DFT results

Calculations on the aqueous conversion of [SnI(H2O)5]⁺ (pentagonal pyramidal, singlet) to [SnI(H2O)3]⁺ (seesaw, singlet) (balanced with H2O(l)) with r2SCAN-D4/SMD//B3LYP-D4 with no outer waters (remark: not checked against measurements; a structure keeps a stray imaginary mode) yield a standard-state Gibbs free energy change (25 °C) of -16.5 kJ mol⁻¹.

Calculations on the aqueous conversion of [Ce(C10H12N2O8)(H2O)2] (distorted dodecahedral, singlet, ligand bound by 2 amine N and 4 carboxyl O) to [Ce(C10H12N2O8)(H2O)3] (tricapped trigonal prismatic, singlet, ligand bound by 2 amine N and 4 carboxyl O) (balanced by liquid water; ligand, in any protonation state: ethylenediaminetetraacetate) with r2SCAN-D4/SMD//B3LYP-D4 with no outer waters (remark: not checked against measurements) yield a standard-state Gibbs free energy change (25 °C) of 30.8 kJ mol⁻¹.

Calculations on the aqueous conversion of [Mn(H3SiO4)2(H2O)4] (octahedral, sextet, ligand bound by 2 O, protonated at O ×6) to [Mn(H3SiO4)2(H2O)2] (tetrahedral, sextet, ligand bound by 2 O, protonated at O ×6) (balanced by liquid water; ligand, in any protonation state: silicate) with LC-ωPBE-D3(BJ)/SMD//B3LYP-D4 with no outer waters (remark: not checked against measurements) yield a standard-state Gibbs free energy change (25 °C) of 1.9 kJ mol⁻¹.

With r2SCAN-D4/SMD//B3LYP-D4 with no outer waters, we obtain for the aqueous conversion of [Hg(SO4)2(H2O)4]²⁻ (octahedral, singlet, ligand bound by 2 sulfuryl O) to [Hg(SO4)2(H2O)2]²⁻ (seesaw, singlet, ligand bound by 2 sulfuryl O) (balanced by liquid water; ligand, in any protonation state: sulfate) (remark: not checked against measurements) a standard-state Gibbs free energy change (25 °C) of -6.8 kJ mol⁻¹.

With ωB97M-V/SMD//B3LYP-D4 with no outer waters, we obtain for the aqueous conversion of [Hf(C6H4O2)(H2O)6]²⁺ (dodecahedral, singlet, ligand bound by 2 phenolic O) to [Hf(C6H5O2)(OH)(H2O)5]²⁺ (dodecahedral, singlet, ligand bound by 1 phenolic O and 1 phenolic OH, protonated at coordinated phenolic O) (balanced by liquid water; ligand, in any protonation state: catecholate) (remark: not checked against measurements) a standard-state Gibbs free energy change (25 °C) of 9.6 kJ mol⁻¹.

With r2SCAN-D4/SMD//B3LYP-D4 with no outer waters, we obtain for the aqueous conversion of [Ce(SO4)(H2O)7]²⁺ (tricapped trigonal prismatic, singlet, ligand bound by 2 sulfuryl O) to [Ce(SO4)(H2O)7]²⁺ (square antiprismatic, singlet, ligand bound by 1 sulfuryl O) (ligand, in any protonation state: sulfate) (remark: not checked against measurements) a standard-state Gibbs free energy change (25 °C) of 1.2 kJ mol⁻¹.

Calculations on the aqueous conversion of [Cd(C2H8N2)(OH)(H2O)2]⁺ (distorted trigonal bipyramidal, singlet, ligand bound by 2 amine N) to [Cd(C2H8N2)(OH)]⁺ (trigonal planar, singlet, ligand bound by 2 amine N) (balanced by liquid water; ligand, in any protonation state: ethylenediamine) with r2SCAN-D4/SMD//B3LYP-D4 with no outer waters (remark: not checked against measurements) yield a standard-state Gibbs free energy change (25 °C) of 16.6 kJ mol⁻¹.

With LC-ωPBE-D3(BJ)/SMD//B3LYP-D4 with no outer waters, we obtain for the aqueous conversion of [Cu(C3H4N2)3(H2O)2]²⁺ (square pyramidal, doublet, ligand bound by 3 ring N, protonated at ring N ×3) to [Cu(C3H4N2)3(H2O)3]²⁺ (octahedral, doublet, ligand bound by 3 ring N, protonated at ring N ×3) (balanced by liquid water; ligand, in any protonation state: imidazole) (remark: not checked against measurements) a standard-state Gibbs free energy change (25 °C) of 11.2 kJ mol⁻¹.